Calculated properties

crystal  space group  case  method  remark  result
Na<sub>3</sub>Ba<sub>2</sub>CaP<sub>2</sub>Sb  No. 38  -  MACE-MPA-0 (machine-learned potential)  -  transverse speed of sound in a polycrystal 2.431 km/s; elastic Debye temperature 262.2 K
ordered Cd<sub>0.75</sub>Zn<sub>0.25</sub>S<sub>0.75</sub>Te<sub>0.25</sub>  No. 6  biaxially strained by -1% in the (010) plane  HSE06 hybrid DFT  -  longest distance from S to its first shell of neighbours 2.561 Å; strain normal to the (010) plane 1.003 %
Sr2YScPt4Zn2  C222  -  HSE06 hybrid DFT  -  volume 22.3 Å³ per atom
barium silicofluoride (BaSiF<sub>6</sub>)  No. 225  -  DFT (PBEsol)  without LO-TO splitting  highest zone-center phonon frequency 688 cm⁻¹
CuAu<sub>2</sub>Zn  No. 123  -  HSE06 hybrid DFT  -  lowest optical phonon at the zone centre (negative if imaginary) 61.90 cm⁻¹
NaMgVO<sub>4</sub>  No. 63  -  DFT (PBEsol)  -  bulk modulus 92 GPa
ZnAl<sub>2</sub>Se<sub>3</sub>Te  No. 1  -  DFT (PBEsol)  -  formation energy -0.69 eV per atom
RhAsSe  No. 198  biaxially strained by +0.75% in the (111) plane  r2SCAN meta-GGA  -  static dielectric constant 22.7